Relaxed structures from a DFT study of CH2CCHCCH adsorbed on Al/Cu-terminated η2-CuAl(001) (axes b < c < a)

They can include metastable forms and reference structures, such as a clean host or a free molecule. Learned potentials proposed many of the starting structures, and made any amorphous part.

A slab (Al60C5Cu55H4), relaxed in rev-vdW-DF2 with the first 80 atoms held:
124
Lattice="11.861 0 0 -5.7262 10.3872 0 0 0 27.5" pbc="T T F"
Al 3.222 1.439 6
Cu 5.719 1.651 6.026
Al -0.295 3.516 6
Cu 2.202 3.728 6.026
Al 8.048 5.594 6
Cu -1.315 5.806 6.026
Al 4.531 7.671 6
Cu 7.028 7.883 6.026
Al 1.013 9.749 6
Cu 3.511 9.961 6.026
Al 8.217 1.863 6.053
Al 4.699 3.94 6.053
Al 1.182 6.018 6.053
Al -2.335 8.095 6.053
Al 6.008 10.173 6.053
Cu 1.074 1.818 7.314
Cu 9.417 3.895 7.314
Cu 5.9 5.973 7.314
Cu 2.382 8.05 7.314
Cu -1.135 10.128 7.314
Cu 10.333 1.429 7.399
Cu 6.815 3.507 7.399
Cu 3.298 5.584 7.399
Cu -0.219 7.662 7.399
Cu -3.737 9.739 7.399
Al 5.745 1.694 8.638
Al 2.228 3.772 8.638
Al -1.29 5.849 8.638
Al 7.054 7.926 8.638
Al 3.536 10.004 8.638
Al 2.954 0.985 8.86
Al -0.563 3.063 8.86
Al 7.78 5.14 8.86
Al 4.263 7.217 8.86
Al 0.745 9.295 8.86
Al 0.163 0.276 9.083
Al 8.507 2.353 9.083
Al 4.989 4.431 9.083
Al 1.472 6.508 9.083
Al -2.046 8.586 9.083
Cu 7.436 0.541 10.321
Cu 3.919 2.618 10.321
Cu 0.401 4.696 10.321
Cu -3.116 6.773 10.321
Cu 5.227 8.851 10.321
Cu 4.834 0.152 10.406
Cu 1.317 2.229 10.406
Cu -2.201 4.307 10.406
Cu 6.143 6.384 10.406
Cu 2.625 8.462 10.406
Al 9.552 0.107 11.668
Cu 0.189 0.319 11.694
Al 2.686 0.531 11.72
Al 6.035 2.185 11.668
Cu 8.532 2.397 11.694
Al -0.832 2.608 11.72
Al 2.517 4.262 11.668
Cu 5.015 4.474 11.694
Al 7.512 4.686 11.72
Al -1 6.34 11.668
Cu 1.497 6.551 11.694
Al 3.995 6.763 11.72
Al -4.518 8.417 11.668
Cu -2.02 8.629 11.694
Al 0.477 8.841 11.72
Cu 7.404 0.486 12.982
Cu 3.886 2.564 12.982
Cu 0.369 4.641 12.982
Cu -3.148 6.718 12.982
Cu 5.195 8.796 12.982
Cu 4.802 0.097 13.067
Cu 1.284 2.175 13.067
Cu -2.233 4.252 13.067
Cu 6.111 6.33 13.067
Cu 2.593 8.407 13.067
Al 0.214 0.362 14.305
Al 8.557 2.44 14.305
Al 5.04 4.517 14.305
Al 1.523 6.595 14.305
Al -1.995 8.672 14.305
Al 2.271 3.838 14.524
Al -1.245 5.908 14.528
Al 7.119 8 14.514
Al 5.728 1.719 14.599
Al 3.565 10.032 14.571
Al -0.539 3.101 14.712
Al 7.81 5.183 14.732
Al 4.312 7.223 14.719
Al 0.744 9.312 14.705
Al 2.93 1.041 14.752
Cu 7.676 0.922 16.012
Cu 10.26 1.299 15.992
Cu 6.743 3.367 15.995
Cu 5.457 9.245 16.046
Cu 3.206 5.438 16.06
Cu -0.302 7.502 16.073
Cu -3.855 9.62 16.094
Cu 4.164 3.035 16.203
Cu 0.655 5.109 16.167
Cu -2.849 7.208 16.172
Al 5.397 5.095 17.129
Al 1.926 7.257 17.131
Al -1.585 9.352 17.096
Cu -0.531 3.16 17.185
Al 1.906 3.253 17.247
Cu 7.847 5.279 17.214
Al -1.568 5.361 17.248
Cu 4.363 7.358 17.204
Cu 0.885 9.445 17.165
Cu 3.034 1.109 17.259
Al 6.815 7.555 17.268
Al 8.783 2.89 17.446
Al 0.398 0.756 17.608
Al 5.58 1.473 17.593
Al 3.44 9.744 17.584
C 8.09 1.847 19.041
C 6.824 1.368 19.14
C 10.007 0.303 19.152
C 11.457 0.115 19.392
H 6.038 9.448 19.508
C 9.328 1.383 19.66
H 6.607 0.666 19.968
H -0.013 0.707 20.239
H 9.854 2.087 20.329

A slab (Al60C5Cu55H4), relaxed in rev-vdW-DF2 with the first 80 atoms held:
124
Lattice="11.861 0 0 -5.7262 10.3872 0 0 0 27.5" pbc="T T F"
Al 3.222 1.439 6
Cu 5.719 1.651 6.026
Al -0.295 3.516 6
Cu 2.202 3.728 6.026
Al 8.048 5.594 6
Cu -1.315 5.806 6.026
Al 4.531 7.671 6
Cu 7.028 7.883 6.026
Al 1.013 9.749 6
Cu 3.511 9.961 6.026
Al 8.217 1.863 6.053
Al 4.699 3.94 6.053
Al 1.182 6.018 6.053
Al -2.335 8.095 6.053
Al 6.008 10.173 6.053
Cu 1.074 1.818 7.314
Cu 9.417 3.895 7.314
Cu 5.9 5.973 7.314
Cu 2.382 8.05 7.314
Cu -1.135 10.128 7.314
Cu 10.333 1.429 7.399
Cu 6.815 3.507 7.399
Cu 3.298 5.584 7.399
Cu -0.219 7.662 7.399
Cu -3.737 9.739 7.399
Al 5.745 1.694 8.638
Al 2.228 3.772 8.638
Al -1.29 5.849 8.638
Al 7.054 7.926 8.638
Al 3.536 10.004 8.638
Al 2.954 0.985 8.86
Al -0.563 3.063 8.86
Al 7.78 5.14 8.86
Al 4.263 7.217 8.86
Al 0.745 9.295 8.86
Al 0.163 0.276 9.083
Al 8.507 2.353 9.083
Al 4.989 4.431 9.083
Al 1.472 6.508 9.083
Al -2.046 8.586 9.083
Cu 7.436 0.541 10.321
Cu 3.919 2.618 10.321
Cu 0.401 4.696 10.321
Cu -3.116 6.773 10.321
Cu 5.227 8.851 10.321
Cu 4.834 0.152 10.406
Cu 1.317 2.229 10.406
Cu -2.201 4.307 10.406
Cu 6.143 6.384 10.406
Cu 2.625 8.462 10.406
Al 9.552 0.107 11.668
Cu 0.189 0.319 11.694
Al 2.686 0.531 11.72
Al 6.035 2.185 11.668
Cu 8.532 2.397 11.694
Al -0.832 2.608 11.72
Al 2.517 4.262 11.668
Cu 5.015 4.474 11.694
Al 7.512 4.686 11.72
Al -1 6.34 11.668
Cu 1.497 6.551 11.694
Al 3.995 6.763 11.72
Al -4.518 8.417 11.668
Cu -2.02 8.629 11.694
Al 0.477 8.841 11.72
Cu 7.404 0.486 12.982
Cu 3.886 2.564 12.982
Cu 0.369 4.641 12.982
Cu -3.148 6.718 12.982
Cu 5.195 8.796 12.982
Cu 4.802 0.097 13.067
Cu 1.284 2.175 13.067
Cu -2.233 4.252 13.067
Cu 6.111 6.33 13.067
Cu 2.593 8.407 13.067
Al 0.214 0.362 14.305
Al 8.557 2.44 14.305
Al 5.04 4.517 14.305
Al 1.523 6.595 14.305
Al -1.995 8.672 14.305
Al 5.787 1.783 14.529
Al 2.266 3.837 14.532
Al -1.257 5.923 14.534
Al 7.093 7.95 14.577
Al 3.547 10.032 14.566
Al -0.535 3.109 14.685
Al 4.276 7.227 14.688
Al 0.73 9.349 14.734
Al 2.984 1.027 14.756
Al 7.83 5.159 14.77
Cu 10.259 1.319 15.939
Cu 7.695 0.94 16.096
Cu 6.779 3.335 16.14
Cu 3.218 5.443 16.063
Cu -0.301 7.525 16.072
Cu 5.457 9.26 16.053
Cu -3.854 9.61 16.079
Cu 4.178 3.057 16.191
Cu 0.664 5.151 16.165
Cu -2.882 7.205 16.226
Cu -0.466 3.209 17.14
Al 5.455 5.212 17.087
Al 1.926 7.273 17.122
Al -1.64 9.291 17.123
Cu 4.354 7.404 17.156
Cu 0.846 9.457 17.235
Al 0.44 0.887 17.306
Cu 2.997 1.126 17.261
Al 5.514 1.292 17.284
Al 1.963 3.345 17.274
Cu 7.884 5.256 17.29
Al -1.546 5.392 17.279
Al 8.935 2.831 17.479
Al 3.379 9.737 17.538
Al 6.875 7.685 17.55
C 9.771 0.56 19.039
C 11.182 0.446 19.422
H 7.939 1.596 19.427
C 9.034 1.686 19.432
C 6.562 8.435 19.454
C 6.064 9.615 19.532
H -0.192 1.294 19.933
H 9.439 2.377 20.185
H 6.536 7.713 20.276

A slab (Al60C5Cu55H4), relaxed in rev-vdW-DF2 with the first 80 atoms held:
124
Lattice="11.861 0 0 -5.7262 10.3872 0 0 0 27.5" pbc="T T F"
Al 3.222 1.439 6
Cu 5.719 1.651 6.026
Al -0.295 3.516 6
Cu 2.202 3.728 6.026
Al 8.048 5.594 6
Cu -1.315 5.806 6.026
Al 4.531 7.671 6
Cu 7.028 7.883 6.026
Al 1.013 9.749 6
Cu 3.511 9.961 6.026
Al 8.217 1.863 6.053
Al 4.699 3.94 6.053
Al 1.182 6.018 6.053
Al -2.335 8.095 6.053
Al 6.008 10.173 6.053
Cu 1.074 1.818 7.314
Cu 9.417 3.895 7.314
Cu 5.9 5.973 7.314
Cu 2.382 8.05 7.314
Cu -1.135 10.128 7.314
Cu 10.333 1.429 7.399
Cu 6.815 3.507 7.399
Cu 3.298 5.584 7.399
Cu -0.219 7.662 7.399
Cu -3.737 9.739 7.399
Al 5.745 1.694 8.638
Al 2.228 3.772 8.638
Al -1.29 5.849 8.638
Al 7.054 7.926 8.638
Al 3.536 10.004 8.638
Al 2.954 0.985 8.86
Al -0.563 3.063 8.86
Al 7.78 5.14 8.86
Al 4.263 7.217 8.86
Al 0.745 9.295 8.86
Al 0.163 0.276 9.083
Al 8.507 2.353 9.083
Al 4.989 4.431 9.083
Al 1.472 6.508 9.083
Al -2.046 8.586 9.083
Cu 7.436 0.541 10.321
Cu 3.919 2.618 10.321
Cu 0.401 4.696 10.321
Cu -3.116 6.773 10.321
Cu 5.227 8.851 10.321
Cu 4.834 0.152 10.406
Cu 1.317 2.229 10.406
Cu -2.201 4.307 10.406
Cu 6.143 6.384 10.406
Cu 2.625 8.462 10.406
Al 9.552 0.107 11.668
Cu 0.189 0.319 11.694
Al 2.686 0.531 11.72
Al 6.035 2.185 11.668
Cu 8.532 2.397 11.694
Al -0.832 2.608 11.72
Al 2.517 4.262 11.668
Cu 5.015 4.474 11.694
Al 7.512 4.686 11.72
Al -1 6.34 11.668
Cu 1.497 6.551 11.694
Al 3.995 6.763 11.72
Al -4.518 8.417 11.668
Cu -2.02 8.629 11.694
Al 0.477 8.841 11.72
Cu 7.404 0.486 12.982
Cu 3.886 2.564 12.982
Cu 0.369 4.641 12.982
Cu -3.148 6.718 12.982
Cu 5.195 8.796 12.982
Cu 4.802 0.097 13.067
Cu 1.284 2.175 13.067
Cu -2.233 4.252 13.067
Cu 6.111 6.33 13.067
Cu 2.593 8.407 13.067
Al 0.214 0.362 14.305
Al 8.557 2.44 14.305
Al 5.04 4.517 14.305
Al 1.523 6.595 14.305
Al -1.995 8.672 14.305
Al 5.759 1.772 14.515
Al 2.261 3.846 14.536
Al -1.252 5.914 14.515
Al 7.077 8.013 14.519
Al 3.608 9.998 14.59
Al -0.541 3.107 14.717
Al 0.739 9.293 14.669
Al 2.983 1.043 14.811
Al 7.813 5.191 14.76
Al 4.332 7.25 14.775
Cu 7.674 0.913 15.901
Cu 10.233 1.325 16.029
Cu -0.371 7.515 16.045
Cu 6.782 3.357 16.09
Cu 3.198 5.472 16.095
Cu -3.822 9.593 16.051
Cu 4.177 3.05 16.194
Cu 0.662 5.154 16.19
Cu -2.923 7.157 16.153
Cu 5.426 9.363 16.308
Al 0.61 0.981 17.12
Al 5.389 5.174 17.124
Al 1.858 7.324 17.096
Cu 0.716 9.453 17.07
Cu -0.453 3.2 17.192
Al 5.695 1.484 17.312
Al 2.021 3.361 17.32
Cu 7.844 5.252 17.287
Al -1.56 5.395 17.263
Cu 4.28 7.47 17.296
Al 6.79 7.562 17.309
Cu 3.152 1.07 17.359
Al -1.826 8.992 17.442
Al 8.867 2.889 17.486
Al 3.169 9.872 17.616
C 0.054 10.367 18.706
C -1.359 10.264 18.894
C 8.137 0.838 19.021
C 6.74 0.794 19.373
C 8.894 1.962 19.443
H 9.985 1.868 19.516
H 3.907 0.19 19.847
H 6.422 1.397 20.242
H 8.458 2.651 20.182

A slab (Al60C5Cu55H4), relaxed in rev-vdW-DF2 with the first 80 atoms held:
124
Lattice="11.861 0 0 -5.7262 10.3872 0 0 0 27.5" pbc="T T F"
Al 3.222 1.439 6
Cu 5.719 1.651 6.026
Al -0.295 3.516 6
Cu 2.202 3.728 6.026
Al 8.048 5.594 6
Cu -1.315 5.806 6.026
Al 4.531 7.671 6
Cu 7.028 7.883 6.026
Al 1.013 9.749 6
Cu 3.511 9.961 6.026
Al 8.217 1.863 6.053
Al 4.699 3.94 6.053
Al 1.182 6.018 6.053
Al -2.335 8.095 6.053
Al 6.008 10.173 6.053
Cu 1.074 1.818 7.314
Cu 9.417 3.895 7.314
Cu 5.9 5.973 7.314
Cu 2.382 8.05 7.314
Cu -1.135 10.128 7.314
Cu 10.333 1.429 7.399
Cu 6.815 3.507 7.399
Cu 3.298 5.584 7.399
Cu -0.219 7.662 7.399
Cu -3.737 9.739 7.399
Al 5.745 1.694 8.638
Al 2.228 3.772 8.638
Al -1.29 5.849 8.638
Al 7.054 7.926 8.638
Al 3.536 10.004 8.638
Al 2.954 0.985 8.86
Al -0.563 3.063 8.86
Al 7.78 5.14 8.86
Al 4.263 7.217 8.86
Al 0.745 9.295 8.86
Al 0.163 0.276 9.083
Al 8.507 2.353 9.083
Al 4.989 4.431 9.083
Al 1.472 6.508 9.083
Al -2.046 8.586 9.083
Cu 7.436 0.541 10.321
Cu 3.919 2.618 10.321
Cu 0.401 4.696 10.321
Cu -3.116 6.773 10.321
Cu 5.227 8.851 10.321
Cu 4.834 0.152 10.406
Cu 1.317 2.229 10.406
Cu -2.201 4.307 10.406
Cu 6.143 6.384 10.406
Cu 2.625 8.462 10.406
Al 9.552 0.107 11.668
Cu 0.189 0.319 11.694
Al 2.686 0.531 11.72
Al 6.035 2.185 11.668
Cu 8.532 2.397 11.694
Al -0.832 2.608 11.72
Al 2.517 4.262 11.668
Cu 5.015 4.474 11.694
Al 7.512 4.686 11.72
Al -1 6.34 11.668
Cu 1.497 6.551 11.694
Al 3.995 6.763 11.72
Al -4.518 8.417 11.668
Cu -2.02 8.629 11.694
Al 0.477 8.841 11.72
Cu 7.404 0.486 12.982
Cu 3.886 2.564 12.982
Cu 0.369 4.641 12.982
Cu -3.148 6.718 12.982
Cu 5.195 8.796 12.982
Cu 4.802 0.097 13.067
Cu 1.284 2.175 13.067
Cu -2.233 4.252 13.067
Cu 6.111 6.33 13.067
Cu 2.593 8.407 13.067
Al 0.214 0.362 14.305
Al 8.557 2.44 14.305
Al 5.04 4.517 14.305
Al 1.523 6.595 14.305
Al -1.995 8.672 14.305
Al -1.244 5.921 14.515
Al 7.092 7.994 14.525
Al 3.554 10.074 14.536
Al 5.803 1.72 14.566
Al 2.223 3.814 14.568
Al 2.98 0.986 14.746
Al -0.579 3.125 14.739
Al 4.292 7.266 14.727
Al 0.765 9.302 14.687
Al 7.803 5.181 14.751
Cu 4.146 2.986 15.964
Cu 3.257 5.438 16.01
Cu 10.251 1.292 16.061
Cu 6.69 3.387 16.08
Cu -2.879 7.164 16.131
Cu -0.329 7.527 16.07
Cu -3.792 9.55 16.09
Cu 7.684 1.004 16.234
Cu 0.662 5.134 16.172
Cu 5.493 9.282 16.161
Al 0.609 1.007 17.099
Al 8.92 3.063 17.131
Al 1.892 7.181 17.099
Cu 0.845 9.426 17.119
Cu 3.033 1.108 17.184
Cu -0.434 3.212 17.248
Cu 7.842 5.268 17.248
Cu 4.343 7.357 17.222
Al -1.517 5.455 17.295
Al 6.792 7.474 17.269
Al 3.31 9.611 17.291
Al 5.586 1.403 17.496
Al 2.056 3.563 17.499
Al 5.29 5.026 17.529
Al -1.728 9.048 17.478
C 3.474 3.16 18.879
C 4.321 0.826 18.987
C 4.678 3.812 18.961
C 3.351 1.767 19.337
C -1.515 9.768 19.366
H 5.409 3.394 19.682
H -0.582 9.368 19.793
H 2.493 1.473 19.963
H -2.354 9.564 20.054

A slab (Al60C5Cu55H4), relaxed in rev-vdW-DF2 with the first 80 atoms held:
124
Lattice="11.861 0 0 -5.7262 10.3872 0 0 0 27.5" pbc="T T F"
Al 3.222 1.439 6
Cu 5.719 1.651 6.026
Al -0.295 3.516 6
Cu 2.202 3.728 6.026
Al 8.048 5.594 6
Cu -1.315 5.806 6.026
Al 4.531 7.671 6
Cu 7.028 7.883 6.026
Al 1.013 9.749 6
Cu 3.511 9.961 6.026
Al 8.217 1.863 6.053
Al 4.699 3.94 6.053
Al 1.182 6.018 6.053
Al -2.335 8.095 6.053
Al 6.008 10.173 6.053
Cu 1.074 1.818 7.314
Cu 9.417 3.895 7.314
Cu 5.9 5.973 7.314
Cu 2.382 8.05 7.314
Cu -1.135 10.128 7.314
Cu 10.333 1.429 7.399
Cu 6.815 3.507 7.399
Cu 3.298 5.584 7.399
Cu -0.219 7.662 7.399
Cu -3.737 9.739 7.399
Al 5.745 1.694 8.638
Al 2.228 3.772 8.638
Al -1.29 5.849 8.638
Al 7.054 7.926 8.638
Al 3.536 10.004 8.638
Al 2.954 0.985 8.86
Al -0.563 3.063 8.86
Al 7.78 5.14 8.86
Al 4.263 7.217 8.86
Al 0.745 9.295 8.86
Al 0.163 0.276 9.083
Al 8.507 2.353 9.083
Al 4.989 4.431 9.083
Al 1.472 6.508 9.083
Al -2.046 8.586 9.083
Cu 7.436 0.541 10.321
Cu 3.919 2.618 10.321
Cu 0.401 4.696 10.321
Cu -3.116 6.773 10.321
Cu 5.227 8.851 10.321
Cu 4.834 0.152 10.406
Cu 1.317 2.229 10.406
Cu -2.201 4.307 10.406
Cu 6.143 6.384 10.406
Cu 2.625 8.462 10.406
Al 9.552 0.107 11.668
Cu 0.189 0.319 11.694
Al 2.686 0.531 11.72
Al 6.035 2.185 11.668
Cu 8.532 2.397 11.694
Al -0.832 2.608 11.72
Al 2.517 4.262 11.668
Cu 5.015 4.474 11.694
Al 7.512 4.686 11.72
Al -1 6.34 11.668
Cu 1.497 6.551 11.694
Al 3.995 6.763 11.72
Al -4.518 8.417 11.668
Cu -2.02 8.629 11.694
Al 0.477 8.841 11.72
Cu 7.404 0.486 12.982
Cu 3.886 2.564 12.982
Cu 0.369 4.641 12.982
Cu -3.148 6.718 12.982
Cu 5.195 8.796 12.982
Cu 4.802 0.097 13.067
Cu 1.284 2.175 13.067
Cu -2.233 4.252 13.067
Cu 6.111 6.33 13.067
Cu 2.593 8.407 13.067
Al 0.214 0.362 14.305
Al 8.557 2.44 14.305
Al 5.04 4.517 14.305
Al 1.523 6.595 14.305
Al -1.995 8.672 14.305
Al 5.793 1.695 14.512
Al 2.189 3.834 14.544
Al -1.234 5.927 14.514
Al 7.093 8 14.54
Al 3.605 10.066 14.526
Al 4.302 7.256 14.749
Al 0.806 9.295 14.731
Al 2.949 1.001 14.782
Al -0.587 3.13 14.763
Al 7.836 5.22 14.77
Cu 4.103 2.959 15.855
Cu 6.738 3.383 15.863
Cu 3.196 5.432 16.018
Cu 7.709 0.935 16.064
Cu 10.231 1.293 16.108
Cu -0.326 7.528 16.073
Cu -3.812 9.589 16.118
Cu 0.636 5.131 16.209
Cu -2.881 7.175 16.214
Cu 5.498 9.264 16.213
Al 0.638 1.072 17.053
Al 1.87 7.197 17.124
Al -1.595 9.346 17.142
Al -1.604 5.342 17.248
Cu 0.849 9.455 17.231
Al 5.655 1.406 17.34
Cu -0.494 3.199 17.296
Al 5.233 4.919 17.333
Cu 7.773 5.181 17.297
Cu 4.324 7.314 17.257
Al 6.767 7.411 17.283
Al 3.306 9.608 17.301
Cu 3.147 1.2 17.358
Al 8.814 2.837 17.534
Al 2.054 3.558 17.509
C 5.989 2.99 18.559
C 7.34 3.47 18.733
C 3.422 2.973 18.895
C 4.785 3.623 19.011
C 3.176 1.809 19.599
H 7.523 4.093 19.629
H 2.164 1.414 19.728
H 4.841 4.351 19.843
H 3.951 1.351 20.227
